Computed values

formation of Si(CH3)2(OC(CH3)(CHC(CH3)(O)))* and CH3* from Si(CH3)3(OC(CH3)(CHC(CH3)(O)))* on the Ni(111) slab | harmonic transition-state theory on r²SCAN+rVV10//rev-vdW-DF2 (remark: the same calculation in rev-vdW-DF2 missed its lab check on barriers) | log10 of the forward rate constant in s⁻¹ (200 °C): 0.5 | log10 of the forward rate constant in s⁻¹ (300 °C): 2.5 | log10 of the forward rate constant in s⁻¹ (400 °C): 3.9 | log10 of the backward rate constant in s⁻¹ (300 °C, per site at unit coverages): -0.3 | log10 of the reaction probability per collision from the gas (300 °C): 0.0
CH3OH(a) → CH3(a) + OH(a) on iodine-precovered molybdenum (321) at 6.3 I nm⁻², 1.11 nm² cell | harmonic transition-state theory on RPBE//rev-vdW-DF2 (remark: a structure isn't fully relaxed; the program warned about an electronic state) | log10 of the forward rate constant in s⁻¹ (200 °C): -0.7 | log10 of the forward rate constant in s⁻¹ (300 °C): 1.9 | log10 of the forward rate constant in s⁻¹ (400 °C): 3.7 | log10 of the backward rate constant in s⁻¹ (300 °C, per site at unit coverages): -7.8 | log10 of the reaction probability per collision from the gas (300 °C, if the layer doesn't block it): -15.1
reaction Ni(CH2CHCH2)(Cp)* → Ni(CH2CHCH)(Cp)* + H* on Al/Ni-terminated NiAl(110) precovered with 4.3 C2H5 per nm², 0.94 nm² cell | harmonic transition-state theory on RPBE//rev-vdW-DF2 (remark: the layer rearranges into a higher form than its reference, and a lower one may exist; may be too fast, as any rise to the separated fragments isn't counted; the reactant is unbound in this method, so this means little) | log10 of the forward rate constant in s⁻¹ (200 °C): -8.3 | log10 of the forward rate constant in s⁻¹ (300 °C): -4.7 | log10 of the forward rate constant in s⁻¹ (400 °C): -2.2
the reaction Si2H6* → SiH3SiH2* + H* on Ni/Si-terminated NiSi(111) precovered with 0.6 iPr-dad per nm², 1.54 nm² cell, iPr-dad: 1,4-diisopropyl-1,4-diazabutadiene | harmonic transition-state theory on r²SCAN+rVV10//rev-vdW-DF2 (remark: the same calculation in rev-vdW-DF2 missed its lab check on clean surfaces' barriers; an adsorbed state may be short-lived) | log10 of the forward rate constant in s⁻¹ (200 °C): 12.9 | log10 of the forward rate constant in s⁻¹ (300 °C): 13.0 | log10 of the forward rate constant in s⁻¹ (400 °C): 13.0
splitting of chemisorbed SiH2I2 into adsorbed SiHI2 and a hydrogen adatom on Si-terminated Mo5Si3(110) | harmonic transition-state theory on RPBE//rev-vdW-DF2 (remark: it probably has a faster way to split; further bonds break past the saddle) | log10 of the forward rate constant in s⁻¹ (200 °C): 4.9 | log10 of the forward rate constant in s⁻¹ (300 °C): 6.4 | log10 of the forward rate constant in s⁻¹ (400 °C): 7.4 | log10 of the backward rate constant in s⁻¹ (300 °C, per site at unit coverages): -1.0 | log10 of the reaction probability per collision from the gas (300 °C): -7.1
the reaction Ti(N(CH3)2)4* → Ti(N(CH3)2)3* + N(CH3)2* on Si-terminated C54-TiSi2(111) precovered with 3.9 N(CH3)2 per nm², 1.82 nm² cell | harmonic transition-state theory on optB88-vdW//rev-vdW-DF2 (remark: the same calculation in rev-vdW-DF2 missed its lab check on clean surfaces' barriers; the search may have missed a lower arrangement of the layer; may be too fast, as any rise to the separated fragments isn't counted) | log10 of the forward rate constant in s⁻¹ (200 °C): -14.2 | log10 of the forward rate constant in s⁻¹ (300 °C): -9.9 | log10 of the forward rate constant in s⁻¹ (400 °C): -6.8 | log10 of the reaction probability per collision from the gas (300 °C, if the layer doesn't block it): -21.2
HCOOH* → CHOH* + O* on Rh(211) already carrying 9.4 × 10¹⁴ CO/cm², 1.07 nm² cell | harmonic transition-state theory on rev-vdW-DF2 (remark: this method missed its lab check on clean surfaces' barriers; the barrier may be too high, as the path starts above the reactants' lowest state) | log10 of the forward rate constant in s⁻¹ (200 °C): -8.5 | log10 of the forward rate constant in s⁻¹ (300 °C): -5.0 | log10 of the forward rate constant in s⁻¹ (400 °C): -2.5 | log10 of the backward rate constant in s⁻¹ (300 °C, per site at unit coverages): 4.4 | log10 of the reaction probability per collision from the gas (300 °C, if the layer doesn't block it): -15.5
scission of TiCl* into Ti* and Cl* on a Ti5Si3(0001) surface exposing both Si and Ti | harmonic transition-state theory on optB88-vdW//rev-vdW-DF2 (remark: the same calculation in rev-vdW-DF2 missed its lab check on barriers) | log10 of the forward rate constant in s⁻¹ (200 °C): 7.8 | log10 of the forward rate constant in s⁻¹ (300 °C): 8.6 | log10 of the forward rate constant in s⁻¹ (400 °C): 9.2
surface reaction CoH* ⟶ Co* + H* on the Co/Si-terminated CoSi2(110) slab | harmonic transition-state theory on optB88-vdW//rev-vdW-DF2 (remark: the same calculation in rev-vdW-DF2 missed its lab check on barriers) | log10 of the forward rate constant in s⁻¹ (200 °C): 9.8 | log10 of the forward rate constant in s⁻¹ (300 °C): 10.4 | log10 of the forward rate constant in s⁻¹ (400 °C): 10.8 | log10 of the backward rate constant in s⁻¹ (300 °C, per site at unit coverages): 9.5
the reaction cyclo[C(CH2CH3)CH2CH2CH2CH]* → cyclo[C(CH2CH3)CH2CH2CHCH]* + H* on Ir(100) | harmonic transition-state theory on RPBE//rev-vdW-DF2 | log10 of the forward rate constant in s⁻¹ (200 °C): 8.3 | log10 of the forward rate constant in s⁻¹ (300 °C): 9.2 | log10 of the forward rate constant in s⁻¹ (400 °C): 9.8 | log10 of the backward rate constant in s⁻¹ (300 °C, per site at unit coverages): 6.0 | log10 of the reaction probability per collision from the gas (300 °C): -7.7
elementary step NbF5* → NbF4* + F* on the Si-terminated (10-12) surface of NbSi2 at a preadsorbed Si coverage of 13.7 nm⁻², 1.53 nm² cell | harmonic transition-state theory on RPBE//rev-vdW-DF2 (remark: a ligand has nearly left the adsorbed molecule; the layer has a lower arrangement that the search missed; may be too fast, as any rise to the separated fragments isn't counted) | log10 of the forward rate constant in s⁻¹ (200 °C): 12.8 | log10 of the forward rate constant in s⁻¹ (300 °C): 12.8 | log10 of the forward rate constant in s⁻¹ (400 °C): 12.7
the reaction MoOBr* → MoBr* + O* on Si-terminated Mo3Si(110) precovered with 8.9 O per nm², 1.35 nm² cell | harmonic transition-state theory on rev-vdW-DF2 (remark: this method missed its lab check on clean surfaces' barriers; the surface itself rearranges; the layer has a lower arrangement that the search missed; the layer rearranges into a higher form than its reference, and a lower one may exist) | log10 of the forward rate constant in s⁻¹ (200 °C): 5.2 | log10 of the forward rate constant in s⁻¹ (300 °C): 6.6 | log10 of the forward rate constant in s⁻¹ (400 °C): 7.5
the reaction H2* → 2 H* on Si-terminated MnP-type RhSi(011) (axes b < a < c) precovered with 15.2 H per nm², 1.58 nm² cell | harmonic transition-state theory on rev-vdW-DF2 (remark: this method missed its lab check on clean surfaces' barriers) | log10 of the forward rate constant in s⁻¹ (200 °C): 7.3 | log10 of the forward rate constant in s⁻¹ (300 °C): 7.7 | log10 of the forward rate constant in s⁻¹ (400 °C): 8.1 | log10 of the backward rate constant in s⁻¹ (300 °C, per site at unit coverages): 12.5
reaction Mo(PF3)6* → Mo(PF3)5* + PF3* on Mo/Si-terminated tetragonal MoSi2(110) | harmonic transition-state theory on RPBE//rev-vdW-DF2 (remark: only an estimate, as no saddle converged; the reactant is unbound in this method, so this means little) | log10 of the forward rate constant in s⁻¹ (200 °C): -3.4 | log10 of the forward rate constant in s⁻¹ (300 °C): -0.5 | log10 of the forward rate constant in s⁻¹ (400 °C): 1.5
reaction Si3H8* + Cl* → SiH3SiH2SiH2* + HCl* on Ni-terminated δ-Ni2Si(100) (axes b < a < c) precovered with 5.7 Cl per nm², 1.05 nm² cell | harmonic transition-state theory on r²SCAN+rVV10//rev-vdW-DF2 (remark: the same calculation in rev-vdW-DF2 missed its lab check on clean surfaces' barriers; an adsorbed state may be short-lived; it may split as it lands; the barrier may be too high, as the path starts above the reactants' lowest state; the layer rearranges into a higher form than its reference, and a lower one may exist; close to its periodic image, so may depend on the cell's size) | log10 of the forward rate constant in s⁻¹ (200 °C, per site at unit coverages): -6.0 | log10 of the forward rate constant in s⁻¹ (300 °C, per site at unit coverages): -2.9 | log10 of the forward rate constant in s⁻¹ (400 °C, per site at unit coverages): -0.6
reaction Ru(EtCp)2* → Ru(cyclo[C(CHCH3)CHCHCHCH])(EtCp)* + H* on Al-terminated RuAl(100) precovered with 2.5 CH3 per nm², 1.61 nm² cell | harmonic transition-state theory on optB88-vdW//rev-vdW-DF2 (remark: the same calculation in rev-vdW-DF2 missed its lab check on clean surfaces' barriers; may be too fast, as any rise to the separated fragments isn't counted) | log10 of the forward rate constant in s⁻¹ (200 °C): -0.8 | log10 of the forward rate constant in s⁻¹ (300 °C): 1.5 | log10 of the forward rate constant in s⁻¹ (400 °C): 3.2
splitting of chemisorbed AlClF into adsorbed AlCl and a fluorine adatom on Al-terminated Ni2Al3(10-11) | harmonic transition-state theory on optB88-vdW//rev-vdW-DF2 (remark: the same calculation in rev-vdW-DF2 missed its lab check on barriers) | log10 of the forward rate constant in s⁻¹ (200 °C): 9.2 | log10 of the forward rate constant in s⁻¹ (300 °C): 9.8 | log10 of the forward rate constant in s⁻¹ (400 °C): 10.3 | log10 of the backward rate constant in s⁻¹ (300 °C, per site at unit coverages): 7.1
decomposition of Al(CH3)BrCl* to AlBrCl* + CH3* on D0₂₃-structured (I4/mmm) ZrAl3(110) with Al termination | harmonic transition-state theory on r²SCAN+rVV10//rev-vdW-DF2 (remark: the same calculation in rev-vdW-DF2 missed its lab check on barriers) | log10 of the forward rate constant in s⁻¹ (200 °C): 8.9 | log10 of the forward rate constant in s⁻¹ (300 °C): 9.4 | log10 of the forward rate constant in s⁻¹ (400 °C): 9.9 | log10 of the backward rate constant in s⁻¹ (300 °C, per site at unit coverages): 12.2 | log10 of the reaction probability per collision from the gas (300 °C): 0.0
CH3CH2I* → CH2CH2I* + H* on Ru(0001) already carrying 2.9 × 10¹⁴ CH2CHCH2/cm², 1.02 nm² cell | harmonic transition-state theory on r²SCAN+rVV10//rev-vdW-DF2 (remark: the same calculation in rev-vdW-DF2 missed its lab check on clean surfaces' barriers) | log10 of the forward rate constant in s⁻¹ (200 °C): 4.2 | log10 of the forward rate constant in s⁻¹ (300 °C): 5.6 | log10 of the forward rate constant in s⁻¹ (400 °C): 6.6
the reaction Si2H6* + Cl* → SiH3SiH2* + HCl* on Si-terminated IrSi(011) (axes b < a < c) precovered with 8.9 Cl per nm², 1.57 nm² cell | harmonic transition-state theory on optB88-vdW//rev-vdW-DF2 (remark: the same calculation in rev-vdW-DF2 missed its lab check on clean surfaces' barriers) | log10 of the forward rate constant in s⁻¹ (200 °C, per site at unit coverages): -3.7 | log10 of the forward rate constant in s⁻¹ (300 °C, per site at unit coverages): -1.0 | log10 of the forward rate constant in s⁻¹ (400 °C, per site at unit coverages): 0.8 | log10 of the backward rate constant in s⁻¹ (300 °C, per site at unit coverages): -4.9
Co(CH2CHCH2)(CO)3* → Co(CH2CHCH)(CO)3* + H* on Co/Si-terminated CoSi(100) with 5.1 preadsorbed CH3 per nm², 1.56 nm² cell | harmonic transition-state theory on r²SCAN+rVV10//rev-vdW-DF2 (remark: the same calculation in rev-vdW-DF2 missed its lab check on clean surfaces' barriers; the slab's lower magnetic state isn't used; may be too fast, as any rise to the separated fragments isn't counted) | log10 of the forward rate constant in s⁻¹ (200 °C): 6.9 | log10 of the forward rate constant in s⁻¹ (300 °C): 8.0 | log10 of the forward rate constant in s⁻¹ (400 °C): 8.7 | log10 of the reaction probability per collision from the gas (300 °C, if the layer doesn't block it): -0.5
CCHCHC(O)CCHCHC* dissociation to CCHCHCCCHCHC* + O* at the (111) surface of platinum | harmonic transition-state theory on optB88-vdW//rev-vdW-DF2 (remark: the same calculation in rev-vdW-DF2 missed its lab check on barriers) | log10 of the forward rate constant in s⁻¹ (200 °C): 0.3 | log10 of the forward rate constant in s⁻¹ (300 °C): 2.6 | log10 of the forward rate constant in s⁻¹ (400 °C): 4.2 | log10 of the backward rate constant in s⁻¹ (300 °C, per site at unit coverages): 4.0
reaction Cu(CH3C(O)CHC(CH2)O)(acac)* → Cu(acac)* + CH3C(O)CHC(CH2)O* on Al/Cu-terminated θ-CuAl2(101), acac: acetylacetonate | harmonic transition-state theory on r²SCAN+rVV10//rev-vdW-DF2 (remark: the same calculation in rev-vdW-DF2 missed its lab check on barriers; the saddle has no imaginary mode on a rigid slab; further bonds break past the saddle) | log10 of the forward rate constant in s⁻¹ (200 °C): 12.4 | log10 of the forward rate constant in s⁻¹ (300 °C): 12.4 | log10 of the forward rate constant in s⁻¹ (400 °C): 12.4 | log10 of the backward rate constant in s⁻¹ (300 °C, per site at unit coverages): 8.1
reaction AlH3(N(CH3)3)* → AlH2(N(CH3)3)* + H* on Al/Rh-terminated RhAl(110) precovered with 3.0 PF3 per nm², 1.01 nm² cell | harmonic transition-state theory on optB88-vdW//rev-vdW-DF2 (remark: the same calculation in rev-vdW-DF2 missed its lab check on clean surfaces' barriers; may be too fast, as any rise to the separated fragments isn't counted) | log10 of the forward rate constant in s⁻¹ (200 °C): 12.7 | log10 of the forward rate constant in s⁻¹ (300 °C): 12.7 | log10 of the forward rate constant in s⁻¹ (400 °C): 12.8 | log10 of the reaction probability per collision from the gas (300 °C, if the layer doesn't block it): 0.0